triclinic Ag2W2O7 (P-1), vanadium-on-tungsten substitution (5-fold site), site fraction 1/8
functional: GGA-PBEsol
substitution energy: 0.50 eV

tetragonal FeCoPt4Ni2 (I4/mmm), (100) surface, film 7.6 angstroms in thickness
functional: HSE06 hybrid DFT
remark: doubtful: the cells may be in different spin or electronic states, so their differences needn't come from the stated change
net moment: 1.21 μB/atom

tetragonal Co3NiAg2Al6 (I4mm)
functional: HISS
net moment: 0.33 μB/atom

cubic CsBaIrH6 (F-43m)
functional: GGA-PBEsol
lattice constant a: 8.270 Å

delta′-NbN (P63/mmc)
functional: r2SCAN meta-GGA
density of states within about 0.4 eV of the Fermi level: 0.190 states/eV per atom

tetragonal IrSn4 (P4/nbm), (100) surface, film 12.7 angstroms in thickness
functional: GGA-PBEsol
work function: 4.24 eV

LaYAuZn (P4mm), (110) surface, 7.7 Å film
functional: r2SCAN meta-GGA
mean distance to the nearest neighbour: 3.028 Å
distance between the film's outermost nuclei: 5.198 Å
shortest distance between two atoms: 2.911 Å

C38-type MnAlGe, iron-on-aluminum substitution, site fraction 1/8
functional: DFT-LDA
remark: doubtful: it includes the strain energy of another functional's geometry
substitution energy: 1.01 eV

YRhBi2 (P4/nmm), (100) surface, 4.5 Å film
functional: r2SCAN meta-GGA
theoretical band gap: 0.00 eV

monoclinic NaMnO4 (P21/c), chromium-on-manganese substitution, site fraction 1/4
functional: GGA-PBEsol
net spin moment of the cell: 1 μB
largest spin moment on one atom: 0.376 μB

Mg2TaN3, (100) film, about 10 Å thick ({11-20} on the underlying hexagonal axes), with Ca for the outermost Mg
functional: GGA-PBEsol
mean distance to the nearest neighbour: 2.008 Å
height between the outermost atoms: 8.922 Å
distance from a replaced site to the nearest atom of the rest of the film: 2.284 Å

monoclinic B4NP2As (Cm), silicon-on-boron substitution (next to 3 As and 1 P), site fraction 1/16
functional: GFN1-xTB (tight binding)
density of states within about 0.4 eV of the Fermi level: 0.116 states/eV per atom

monoclinic Mg7AgSi4 (Cm), middle pair
functional: GGA-PBEsol
remark: doubtful: the reference from which the result counts may be unsound
interaction energy of the pair (negative for attraction): 0.660 eV

TaMo4S10 (Cm)
functional: rev-vdW-DF2
theoretical band gap: 0.00 eV

monoclinic Tl2HgBr4 (C2/m), (001) surface, film 7.7 angstroms in thickness
functional: HSE06 hybrid DFT
theoretical smallest direct gap: 3.490 eV

orthorhombic ordered Ga0.75Al0.25Sb (Amm2), neutral antimony monovacancy (next to 2 Al and 2 Ga), 32 atoms per supercell, pure elements as reference
functional: MACE-MPA-0+D3(BJ) (machine-learned potential)
remark: doubtful
defect formation energy: 2.53 eV

tetragonal Ta2Cr (I4/mmm), titanium-on-chromium substitution, site fraction 1/9
functional: HSE06 hybrid DFT
substitution energy: -0.09 eV

2H-MoSSe, ultrathin sheet, 1L nanosheet
functional: DFT-LDA
mean electron mass: 0.50 m_e

Ag4Cu2AsPSe8 (C2)
functional: PET-OMat-S+D3(BJ) (machine-learned potential)
energy of formation: -0.04 eV/atom

trigonal SrRu2O6 (P-31m), silicon-on-oxygen substitution, 16.7% Si substitution
functional: r2SCAN meta-GGA
lattice constant a: 5.590 Å
lattice constant c: 4.372 Å
mean distance from the doped site to its 2 nearest neighbours: 1.980 Å
change in volume per atom: -4.183 %

monoclinic Sb2STe2 (Pm), ultrathin sheet, 1L nanosheet
functional: HSE06+D3
theoretical smallest direct gap: 1.400 eV
hole mass (harmonic mean over directions): 0.481 m_e

rhombohedral Rh2Ni3 (R-3m), (10-11) surface, film 6.7 angstroms in thickness
functional: GGA-PBEsol
net moment: 0.57 μB/atom

tetragonal Pd7CuAs2 (I4/mmm), silicon-on-arsenic substitution, site fraction 1/6
functional: GGA-PBEsol
remark: doubtful: it relaxed to a cell whose proportions differ from the given one's by over 8%
density of states within about 0.4 eV of the Fermi level: 0.472 states/eV per atom

monoclinic Ag2In2Se3S (Pc)
functional: MACE-MPA-0 (machine-learned potential)
bulk modulus: 42 GPa